{"compound": "clean Ru(0001) vs. hydroxylated m-ZrO₂(1̄11) with 4.5 bridging OH/nm²", "system": "initial uptake of bis(ethylcyclopentadienyl)ruthenium after the inhibitor butanal (100 Pa; a full layer wherever it stays), 10 Pa precursor partial pressure", "method": "transition-state theory on rev-vdW-DF2//r2SCAN+rVV10 (no better than guessing on published processes)", "remark": "this method missed its lab check on sticking probabilities; first steps on ideal surfaces, not a film's selectivity; this approach missed its lab check on selectivity; uptake on Ru(0001) is rough; uptake on ZrO2 is rough", "log10 of the relative uptake rate on Ru(0001) versus ZrO₂ at 150 °C": 2.6, "log10 of the relative uptake rate on Ru(0001) versus ZrO₂ at 250 °C": 2.2, "log10 of the relative uptake rate on Ru(0001) versus ZrO₂ at 350 °C": 1.9}